Computed values

[DFT (PBEsol)] TiPtAuCu (I-4m2): direction-averaged ρλ = 35.58 10⁻¹⁶ Ω m², (ρλ)_ab = 35.70 10⁻¹⁶ Ω m², c-axis resistivity–mean free path product = 35.34 10⁻¹⁶ Ω m², ν_H = 0.345, speed of sound (longitudinal, polycrystalline) = 4.545 km/s, polycrystalline transverse sound velocity = 2.209 km/s